Computed values

GaSb (P6<sub>3</sub>/mmc, No. 194)
functional: PBEsol
calculated band gap: 0.00 eV
experiment: GaSb (phase not stated): band gap = 0.7 eV (direct, Γ15v-Γ1c transition)

ZnGeO2 (P4mm), on the lattice of PtGeO2
functional: LDA
calculated band gap: 1.08 eV

InGaAl2O6 (R3), +1.5% uniaxial strain along [11-20]
functional: optB88-vdW
calculated band gap: 2.80 eV

Nb<sub>4</sub>C<sub>2</sub>PS (P-6m2, No. 187), under biaxial strain of +2.4% in the (0001) plane
functional: SCAN
calculated band gap: 0.00 eV

CdTe (Fm-3m, No. 225), constrained to the SnTe lattice
functional: WC
calculated band gap: 0.00 eV
experiment: unstrained CdTe (cubic, F-43m): band gap = 1.45 eV

Sc<sub>2</sub>YLaO<sub>6</sub> (P4/mmm, No. 123), constrained to the LaYAl<sub>2</sub>O<sub>6</sub> lattice
functional: HSEsol
calculated band gap: 3.81 eV

NiPtFeMn (Pmmm, No. 47), under biaxial strain of +2% in the (100) plane
functional: PBE
remark: not the ground state
calculated band gap: 0.00 eV

ZnO (F-43m, No. 216), under biaxial strain of -0.5% in the (111) plane
functional: HSE06
calculated band gap: 2.31 eV
experiment: unstrained ZnO (zinc blende, F-43m): band gap = 3.27 eV

L11 PtPd (R-3m, No. 166)
functional: r2SCAN
calculated band gap: 0.00 eV

In2BSb3 (Imm2), +2.4% uniaxial strain along [001], other dimensions held
functional: PBEsol
calculated band gap: 0.00 eV

cubic antiperovskite ZnMn<sub>3</sub>C, magnetic moments reversed on every other (111) plane
functional: LAK
calculated band gap: 0.00 eV

beta-pyrochlore Os<sub>2</sub>CsO<sub>6</sub>, under biaxial strain of +3% in the (001) plane
functional: PBEsol
calculated band gap: 0.00 eV
experiment: unstrained Os2CsO6 (β-pyrochlore, Fd-3m): band gap = 0 eV (a metal, no gap)

A-type Y<sub>2</sub>O<sub>3</sub>
functional: GW (G0W0@PBE)
calculated band gap: 5.84 eV
experiment: Y2O3 (cubic, Ia-3): band gap = 5.6 eV

ordered Ge<sub>0.375</sub>Si<sub>0.625</sub> (P3m1, No. 156)
functional: HSE06
calculated band gap: 0.83 eV

PTaO4 (Cmcm)
functional: HSEsol
calculated band gap: 0.00 eV

Ru<sub>3</sub>Sr<sub>2</sub>BaO<sub>9</sub> (P4/mmm, No. 123), under biaxial strain of -0.5% in the (100) plane
functional: PBEsol
calculated band gap: 0.00 eV